First-principles data

crystal; symmetry; case; theory; remark; result
antipolar orthorhombic (Pbca) HfO2; -; clamped to the polar phase's (111) plane at -1% biaxial strain, in its own lowest orientation; DFT-LDA; not checked against measurements; energy referenced to the polar Pca21 film -21.4 meV per formula unit
surface reaction SiHOCH(CH₂N(CH₃)₂)(CH₃)(ads) → SiOCH(CH₂N(CH₃)₂)(CH₃)(ads) + H(ads) on NiSi(111) (Ni/Si termination); -; -; rev-vdW-DF2; "this method missed its lab check; the surface itself rearranges; the saddle has no imaginary mode on a rigid slab"; forward activation barrier from the adsorbed reactant 0.23 eV
isolated slab with 8 metal-atom layers built from bulk non-polar Pbcn Hf₀.₅Zr₀.₅O₂ in the (011) orientation; -; clean slab, Hf and Zr on alternating planes, indexed to a 4.9 × 5.7 × 5.2 Å bulk cell; one-shot HSE06 on r²SCAN+rVV10 orbitals and geometries; "not checked against measurements; the k-mesh can miss a band edge"; "ionisation energy on the higher-vacuum-level side 8.16 eV; ionisation energy on the lower-vacuum-level side 7.88 eV; EA (higher-vacuum-level surface) 2.49 eV; electron affinity χ at the face with the lower vacuum level 2.21 eV; calculated bandgap energy (counting any surface states) 5.67 eV"
body-centered cubic W; -; F in an interstitial position (Fᵢ), most stable configuration on the diffusion path; DFT (PBEsol); this method missed its lab check; "P_min, lowest principal value of the elastic dipole tensor Pij (P > 0 for expansion) 21.4 eV; median of the three elastic dipole tensor eigenvalues (positive when the crystal tends to expand) 21.4 eV; maximum eigenvalue of the elastic dipole tensor Pij (positive = expansive) 22.8 eV"
isolated Si adatom on C54-type TiSi₂(111) with Si termination; -; top atoms shifted to the lowest form found in the cut's own cell, with a the shortest axis and c the longest; r2SCAN meta-GGA; "not checked against measurements; a lower path may exist; the path runs obliquely to this direction"; "Vineyard pre-exponential factor of the jump rate across [1̄10] 3.7 THz; magnitude of the imaginary phonon frequency at the diffusion saddle point, across [1̄10] 3.6 THz"
aqueous oxidation of the Si-Si bond of Si(SiH3)(CH3)(OH)-SiH3 (a cluster model of silicon with carbon) by peracetic acid; -; 3 extra explicit H2O, [etchant] = 1 M, multistep oxidation, not the lowest path found; LC-ωPBE-D3(BJ)/SMD//B3LYP-D4; this method missed its lab check; Gibbs energy of activation at 25 °C taken as the largest increase from the reactants or any preceding minimum 113.4 kJ/mol
near-interface C dangling bond with three Si back-bonds at SiO₂ on both polar faces of 4H-SiC, in model 3; -; interface 2 (SiO₂ on the carbon face, (0001̄), of 4H-SiC), 0.9 Å into the 4H-SiC; r2SCAN meta-GGA; "one site in one model; shallow levels aren't counted"; "favoured charge state with the Fermi energy at the 4H-SiC VBM 0.00 e; defect charge state with the Fermi level at the conduction band edge of 4H-SiC -1 e"
Nd-doped wurtzite GaN with Nd on 25% of cation sites; -; cell and ions relaxed to zero stress, single Ga₃₆Nd₁₂N₄₈ SQS cell; r²SCAN+rVV10; -; "cell volume per cation 26.28 Å³; c-to-a ratio 1.596; ⟨u⟩ 0.3830"
amorphous InGaZnO4 (cooled at 3 K/ps); -; "Ga atom (bonded to 5 O; 3.98 Å from the defect) at interstitial H (charge -1; as H on metal; nearest metals In at 1.8 Å, Ga at 1.9 Å, Ga at 2.5 Å, Ga at 2.8 Å and In at 3.8 Å)"; HSE06 on r²SCAN geometries; "such values missed their lab check; a learned potential made the glass; usually not the lowest form at this charge; includes a lasting rearrangement of the glass"; ⁷¹Ga NMR quadrupolar coupling parameter C_Q -22.0 MHz
4H-SiC; P6₃mc; O-vacancy pair (O_C–V_C), 4H polytype, charge +1, spin 1/2, on the hexagonal site of C and the quasi-cubic site of C, about Cs symmetry, nucleus: O with 3 Si at 1.84 to 1.85 Å, part of the defect, 3.71 Å from the atom with the most spin; r²SCAN on HSE06 geometries; -; "quadrupolar coupling constant χ of oxygen-17 6.29 MHz; net spin within the atom's Voronoi cell -0.004 electrons"
diamond cubic Si; -; vacancy-F pair (V_Si–Fᵢ), charge 0, spin 1/2, about Cs symmetry, nucleus: Si with 4 Si at 2.36 Å, 5.85 Å from the atom with the most spin, mean of 2 alike; r²SCAN on HSE06 geometries; -; net spin within the atom's Voronoi cell 0.018 electrons
amorphous In-Ga-Zn-O (In:Ga:Zn = 3:2:1); -; "In atom (neighbours O at 2.05, 2.06, 2.07 and 2.08 Å; nearest metal Ga at 3.31 Å; 4.29 Å from the defect) at an O vacancy (charge +1; the missing O was bonded to 3 In; nearest metals In at 2.1 Å, In at 2.4 Å, In at 3.2 Å, In at 3.3 Å and Ga at 3.5 Å)"; HSE06 on r²SCAN geometries; "not checked against measurements; a learned potential made the glass; it may ionize in a larger cell; this method's Ga and In couplings were 30 to 70% too small in two measured radicals; the isotropic part lacks core polarization; this form is never the stable one in HSE06"; "A_iso(¹¹⁵In) 341 MHz; ¹¹⁵In hyperfine coupling tensor principal component (smallest in magnitude) 337 MHz; intermediate-magnitude principal value of the ¹¹⁵In hyperfine tensor 338 MHz; strongest principal hyperfine coupling to the indium-115 nucleus 347 MHz"
Mg⁺ production in the gas phase through e⁻ + MgH → Mg⁺ + H + 2e⁻; -; -; r²SCAN-D4//ωB97X-D3(BJ); not checked against measurements; thermochemical threshold Eth(0 K) 8.90 eV
Ga-doped wurtzite Al₀.₆₇Sc₀.₃₃N with Ga on 8.33% of cation sites; -; (0001) thin film under -3% biaxial strain, one quasirandom Al₂₈Sc₁₆Ga₄N₄₈ supercell; r²SCAN+rVV10; this method missed its lab check; "optical dielectric constant normal to the c-axis 5.04; electronic dielectric constant along [0001] 5.24"
breakup of a free B(NH₂) molecule into atomic boron and NH₂⁻ on electron capture; -; -; r²SCAN-D4//ωB97X-D3(BJ); not checked against measurements; thermochemical threshold Eth(0 K) 4.89 eV
orthorhombic YSi; Cmcm; missing Y atom (V_Y); r2SCAN meta-GGA; -; "relaxation volume in a 192-site supercell -3.1 Å³; distance from the vacancy to the nearest Si atom 2.94 Å"
the aqueous conversion of [Mn(HO2)2(H2O)4]⁺ (octahedral, quintet, ligand bound by 2 O, protonated at O ×2) to [Mn(HO2)2(H2O)3]⁺ (square pyramidal, quintet, ligand bound by 2 O, protonated at O ×2); -; "balanced by liquid water; ligand, in any protonation state: peroxide"; LC-ωPBE-D3(BJ)/SMD//B3LYP-D4 with no outer waters; not checked against measurements; ΔG° at 25 °C 9.7 kJ/mol
reaction H₂O + Si(OH)(SiH₃)₂(OSiH₃) → Si(OH)₂(SiH₃)(OSiH₃) + SiH₄ in aqueous solution; -; non-ionized species at 1 mol·L⁻¹ in pure water, solvent not modeled explicitly; ωB97M-V/C-PCM//B3LYP-D4; checked against only a few measurements; ΔG of reaction (25 °C) -133.1 kJ/mol
gas-phase ion-pair formation e⁻ + GeH3(NHtBu) → GeH2(NHtBu)⁺ + H⁻ + e⁻; -; -; B2GP-PLYP-D3(BJ)//ωB97X-D3(BJ); not checked against measurements; thermochemical threshold Eth(0 K) 9.11 eV
clean ruthenium (0001) surface; -; inhibitor layer of C6H6 (bound by C6H6 → C6H6*), lateral cell area: 1.57 nm²; RPBE//r²SCAN+rVV10; r2SCAN+rVV10 missed its lab check on layers' densities and losses; "stepwise reaction energy per added molecule for a coverage increase from 0 to 0.6 molecules/nm² -0.66 eV; stepwise reaction energy per added molecule for a coverage increase from 0.6 to 1.3 molecules/nm² -0.33 eV; stepwise reaction energy per added molecule for a coverage increase from 1.3 to 1.9 molecules/nm² -0.03 eV; stepwise reaction energy per added molecule for a coverage increase from 1.9 to 2.5 molecules/nm² 0.52 eV"
NiCl₂(101̄4); -; reaction Ni* + CNCH3(g) → Ni(CNCH3)* at a top Ni atom (originally bonded to 5 Cl), lateral cell area of 1.44 nm²; RPBE//r²SCAN+rVV10; not checked against measurements; reaction energy of the ligand uptake step -0.75 eV
rutile TiO2 with 2 Sc for Ti and 1 O vacancy in 8 formula units; -; lowest arrangement found, (101) film clamped to the lattice of MoO2, space group P1; DD-PBE0 on r²SCAN+rVV10 geometries; not checked against measurements; calculated bandgap energy 3.97 eV
gas-phase reaction Al(CH3O)(CH3)2 → Al(CH3O)(CH3) + CH3; -; -; ωB97M-V//PBE0-D3(BJ); not checked against measurements; ΔH_298K of reaction 356.5 kJ/mol
isolated Cd⁰–La⁰ atom pair; -; lowest-energy state found, with respect to the isolated atoms; scalar-relativistic MP2; not checked against measurements; "interatomic potential at 0.45 Å 4892.5 eV; interatomic potential at 0.5 Å 3599.5 eV; interatomic potential at 0.6 Å 1996.0 eV; interatomic potential at 0.7 Å 1170.4 eV; interatomic potential at 0.8 Å 734.1 eV; interatomic potential at 0.9 Å 460.4 eV"